RPBE predicts that LaYCo2Ni6B2 (space group P6/mmm, hexagonal) (compare: mixture) has a volume in RPBE of 13.21 Å³ per atom, a formation energy in RPBE of -0.359 eV per atom and a largest moment on an atom in RPBE of 1.47 μB.
r2SCAN gives MgPtMoO6 (space group P6322) a formation energy of -1.67 eV per atom.
r2SCAN gives VAu (space group P4/mmm, tetragonal) a volume of 16.0 Å³ per atom.
r²SCAN+rVV10 predicts that CoBrF (space group Pmn21, orthorhombic) has a calculated band gap of 1.29 eV.
r²SCAN+rVV10 predicts that GeSi2Te5 (space group P-1, triclinic) has a formation energy of -0.01 eV per atom.
r2SCAN gives Sc4FeSi (space group I422, tetragonal) a shear modulus of 39 GPa and a Young's modulus of 100 GPa.
r2SCAN gives Nb3N (space group Cmcm) a density of 8.11 g/cm³, an energy above competing phases of 365 meV/atom, a cohesive energy of 6.45 eV/atom and a states at Fermi level of 0.47 per eV per atom.
r2SCAN predicts that InAlO (space group R-3m, rhombohedral) has a net magnetic moment of 0.00 μB per atom.
r²SCAN+U predicts that Sr2BiFeO6 (space group P21/c, monoclinic) has a calculated least direct gap of 1.25 eV.
r2SCAN gives BeTa2O6 (space group R32, rhombohedral) a formation energy of -2.98 eV per atom.
r²SCAN+rVV10 gives the (211) surface of YCuAu2 (space group Pmmn) a work function of 3.86 eV.
r2SCAN predicts that Ni3Pt (space group P63/mmc) has a net magnetic moment of 0.70 μB per atom. In experiments on Ni0.75Pt0.25 (alloy), the saturation moment per atom is 0.44 μB.
r2SCAN gives Mg3Ti2VN6 (space group C2/m) a largest atomic moment of 0.70 μB, a magnetisation of 0.00 T, a size of the spin polarisation at Fermi level of 0.00 % and a lead of parallel spins over the best other order of -7 meV per magnetic atom.
r²SCAN+rVV10 predicts that La2S5 (space group Immm) has a calculated band gap of 1.08 eV.
r²SCAN+rVV10 gives NbPTe3Se (space group P-1, triclinic) a formation energy of -0.38 eV per atom.
r2SCAN gives Fe4Be21B3 (space group R-3m) (remark: the magnetic order is undecided) a largest atomic moment of 2.45 μB, a magnetisation of 0.19 T, a size of the spin polarisation at Fermi level of 42 % and a lead of parallel spins over the best other order of 0.0 meV per magnetic atom.
r²SCAN+rVV10 gives AlTaWO7 (space group P21/c) a density of 7.88 g/cm³, an energy above competing phases of 28 meV/atom and a cohesive energy of 6.91 eV/atom.
r2SCAN predicts that La3MoO6 (space group P-1, triclinic) has a density of 6.02 g/cm³, an energy above competing phases of 65 meV/atom and a cohesive energy of 6.68 eV/atom.
r2SCAN predicts that LaCoNiIr3 (space group P-6m2, hexagonal) has a bulk modulus of 199 GPa.
r2SCAN gives the Ti2Pd2In(210) surface (space group P4/mbm, tetragonal) a surface energy of 1.65 J/m².
r²SCAN+rVV10 predicts that GeV2O7 (space group C2/c) has a net magnetic moment of 0.00 μB per atom.
r²SCAN+U gives TiNb2O4 (space group P1, triclinic) a net magnetic moment of 0.00 μB per atom.
HSE06 predicts that LiZn2InTe4 (space group I-42m, tetragonal) has a calculated least direct gap of 2.19 eV, a density of 5.14 g/cm³ and an energy above competing phases of 7 meV/atom.
r2SCAN gives Fe2SiN3 (space group Cmc21, orthorhombic) a net magnetic moment of 0.00 μB per atom.